DFT results

h-BN (#194), V$_{\mathrm{N}}$ defect, at the measured lattice, charge 0, spin 1/2, about Cs symmetry by DD-PBE0 on HSE06 geometries => sum of B atomic spin populations 0.87 electrons, sum of N atomic spin populations 0.13 electrons
4H-SiC, H$_{\mathrm{i}}$-B$_{\mathrm{C}}$, 4H polytype, charge -1, spin 1/2, on the quasi-cubic site of C, about Cs symmetry by DD-PBE0 on HSE06 geometries (remark: this charge is never the stable one) => sum of B atomic spin populations 0.08 electrons, sum of C atomic spin populations 0.27 electrons, sum of H atomic spin populations 0.15 electrons, sum of Si atomic spin populations 0.51 electrons